DFT results

compound	symmetry	system	method	remark	result
interstitial H near the interface of orthorhombic HfO2(100) on amorphous Al2O3	-	3.5 Å into the amorphous Al2O3 from interface 1, bonded to 1 O at charge +1, bonded to 2 Al at charge -1	HISS	one site in one model; a metastable level in HSE06; the same calculation in HSE06 missed its lab check	thermodynamic transition level (0/-1) with respect to the valence band maximum of orthorhombic HfO₂ 3.08 eV
bare W₂N(001) crystallizing in the tetragonal β-Mo₂N type	-	ordered monolayer of the carboxylic acid C9H18O2 (R-COOH → RCOO* + ½ H2, R = octyl), 3.64 molecules/nm², 2 per cell	BEEF-vdW on rev-vdW-DF2 geometries	not checked against measurements	WF of the uncoated surface 4.18 eV
B1 MgO	-	N_O-F_O associate, charge +1, spin 1/2, about C2 symmetry, nucleus: O with 6 Mg at 2.09 to 2.11 Å, 3.02 Å from the atom with the most spin, mean of 2 alike	DD-PBE0 on HSE06 geometries	the sign means little, as η is near 1	C_Q(¹⁷O) 0.14 MHz
PbZrO₃	Pbam, No. 55	Crᵢ defect	DFT-r2SCAN	this charge state isn't settled	d_min(Cr–O), q = +6 1.73 Å; d_min(Cr–O), q = +5 1.73 Å; d_min(Cr–O), q = +4 1.84 Å; d_min(Cr–O), q = +3 1.93 Å; d_min(Cr–O), q = +2 1.97 Å; d_min(Cr–O), q = +1 1.98 Å
SiH₃* on Mo₃Si(110) (Si-terminated) with 14.8 F per nm² pre-adsorbed	-	simulation cell of 1.35 nm² in the surface plane	rev-vdW-DF2	the surface itself rearranges; the layer rearranges into a lower form than its reference; the layer has a lower arrangement that the search missed; may include a further rebuilding of the surface	shortest Si–Mo bond length between adsorbate and surface 2.66 Å; nearest-neighbor distance from adsorbate Si to surface Si 2.67 Å; shortest H–Mo bond length between adsorbate and surface 1.88 Å; maximum Si-H bond length within the adsorbate 1.64 Å
wurtzite AlN	P6₃mc, No. 186	Si_Al-B_Al associate, charge 0, spin 1/2, about C1 symmetry, nucleus: Si with 4 N at 1.69 to 1.80 Å, part of the defect, 3.78 Å from the atom with the most spin	DD-PBE0 on HSE06 geometries	-	atomic spin population (Voronoi partitioning) 0.001 electrons
ordered Hf₀.₅Zr₀.₅O₂	Pc, No. 7	Ti_Hf-La_Hf associate, ordered phase of the alloy, minimum-energy defect configuration at each q	DFT-HSE06	the pair may not be bound; the supercell may bias an open shell's anisotropy; not checked against measurements	change in defect formation energy at -1.5% volumetric strain under hydrostatic deformation, charge state -3, Fermi level at the VBM 375 meV; change in defect formation energy at +1.5% volumetric strain under hydrostatic deformation, charge state -3, Fermi level at the VBM -356 meV; formation enthalpy change of the defect in charge state -3 with -2% equibiaxial strain in the (001) plane, Fermi energy at the valence-band edge 385 meV; ΔE^f (q = -3, E_F = E_v, σ ∥ [100], ε = -1%) 7 meV; ΔE^f (q = -3, E_F = E_v, σ ∥ [100], ε = +1%) -10 meV
reaction Rh(CH2CHCHCH2)(Cp)* → Rh(CH2CHCCH2)(Cp)* + H* on Rh(211) precovered with 1.7 (Cp) per nm²	-	simulation cell of 1.78 nm² in the surface plane	harmonic transition-state theory on rev-vdW-DF2	this method missed its lab check on clean surfaces' barriers; the layer rearranges into a higher form than its reference, and a lower one may exist; the search may have missed a lower arrangement of the layer; may be too fast, as any rise to the separated fragments isn't counted	decadic logarithm of the forward rate coefficient in s⁻¹ at 200 °C 7.3; decadic logarithm of the forward rate coefficient in s⁻¹ at 300 °C 8.2; decadic logarithm of the forward rate coefficient in s⁻¹ at 400 °C 8.8; log10 of the reactive sticking coefficient at 300 °C, neglecting site blocking by the layer 0.0
distorted cubic TaN(100) without adsorbates	-	N atom (bonded to 2 C and Hf) of intact adsorbed Hf(NEtMe)4, coverage 0.65 × 10¹⁴ cm⁻²	r2SCAN ΔSCF on r2SCAN+rVV10 geometries	not checked against measurements; the thin slab distorts; the surface is metastable, as it has a lower form; the slab is probably too thin, so it may be 0.4 eV off	initial-state part of the N 1s shift (relative to N bonded to 2 C and Hf in gaseous Hf(NEtMe)4, after adding the adsorbate-free surface's work function) 1.07 eV
ferroelectric orthorhombic HfO₂	-	Ta_Hf-La_Hf associate, charge -1, spin 1/2, about C1 symmetry, nucleus: O with 1 Ta at 2.13 Å and 3 Hf at 2.14 to 2.23 Å, 2.13 Å from the atom with the most spin	r2SCAN on HSE06 geometries	the electron may be partly the host's own	C_Q(¹⁷O) -1.43 MHz; atomic spin population (Voronoi partitioning) 0.035 electrons
amorphous Ga₂O₃	-	O atom (neighbours Ga at 1.88 Å (which has 4 O), Ga at 1.91 Å (3 O), Ga at 1.95 Å (4 O); 2.7 Å from the defect) at an O vacancy holding one H (charge 0; as H on metal; the missing O was bonded to 3 Ga; nearest metals Ga at 1.9 Å, Ga at 2.1 Å, Ga at 2.1 Å, Ga at 3.1 Å and Ga at 3.6 Å)	DFT-r2SCAN	not checked against measurements; a learned potential made the glass; this form is never the stable one in HSE06	isotropic ¹⁷O hyperfine constant a_iso -128 MHz; ¹⁷O hyperfine coupling A_xx (smallest-magnitude principal value) -120 MHz; ¹⁷O HFC tensor principal value of intermediate magnitude -121 MHz; ¹⁷O hyperfine principal value (largest in magnitude) -144 MHz
cyclo[CH₂CH₂CH₂CH₂CH₂CH₂]_ads → cyclo[CH₂CH₂CH₂CH₂CH₂CH]_ads + H_ads at the Al/Ru-terminated RuAl(110) surface	-	-	harmonic transition-state theory on r2SCAN+rVV10//rev-vdW-DF2	the same calculation in rev-vdW-DF2 missed its lab check on barriers; the slab's lower magnetic state isn't used	decadic logarithm of the forward rate coefficient in s⁻¹ at 200 °C 6.8; decadic logarithm of the forward rate coefficient in s⁻¹ at 300 °C 7.8; decadic logarithm of the forward rate coefficient in s⁻¹ at 400 °C 8.6; log10 of the reverse rate constant in s⁻¹ at 300 °C, per site at unit coverages 6.2; log₁₀ of the surface reaction probability per collision from the gas phase at 300 °C -0.6